a-SiO₂ (4.1 OH/nm²), reaction OH* + ethanedithiol → C2H5S2* + H2O (ethanedithiol = 1,2-ethanedithiol), 1.45 nm² periodic slab, gas held at 10 Pa
functional: transition-state theory on ωB97M-V//r2SCAN+rVV10
remark: r2SCAN+rVV10 missed its lab check on sticking probabilities; one patch of a glass that a learned potential made; the slab has a lower form
log10 of the net rate per site in s⁻¹, ignoring competing reactions (150 °C): -14.1
log10 of the net rate per site in s⁻¹, ignoring competing reactions (250 °C): -11.8
log10 of the net rate per site in s⁻¹, ignoring competing reactions (350 °C): -10.2
log10 of the net rate per site in s⁻¹, ignoring competing reactions (450 °C): -9.1